DFT results

HSE06+rVV10 on r²SCAN+rVV10 geometries run on one Ti atom on free-standing monolayer 1H-MoS2 with two neighbouring S vacancies in the upper face (remark: not checked against measurements; from below, a trap on the path costs more to leave) finished: energy barrier for penetration through the sheet from above, measured from the landing site = 3.07 eV, penetration barrier from below, relative to the landing site = 1.61 eV
HSE06 on r²SCAN geometries run on underdense amorphous InGaZnO4 of density 4.75 g/cm³, O atom (bonded to 2 In and 1 Zn; 2.85 Å from the defect) at an O vacancy (charge 0; the missing O was bonded to 1 In and 2 Zn; nearest metals In at 2.0 Å, Zn at 2.2 Å, Zn at 2.6 Å, Ga at 3.1 Å and Ga at 3.3 Å) (remark: such values missed their lab check; a learned potential made the glass; includes a lasting rearrangement of the glass) finished: ¹⁷O NMR quadrupolar coupling parameter C_Q = 5.10 MHz
B2GP-PLYP-D3(BJ)//ωB97X-D3(BJ) run on NbO(OH)3(g) dissociating to NbO(OH)2(g) and OH(g) (remark: not checked against measurements) finished: BDE at 0 K = 5.13 eV
DFT (LDA) run on Pca2₁ Hf0.5Zr0.5O2 with 3.12% Mn on cation sites, compensated by vacancies on 1.56% of O sites, zero external stress, one Zr16Hf15MnO63 SQS supercell, one domain, index 1 for the long axis and 3 for the polar axis, pointing along P relative to fluorite (remark: not checked against measurements) finished: C44 = 83 GPa, C55 = 88 GPa, C66 = 125 GPa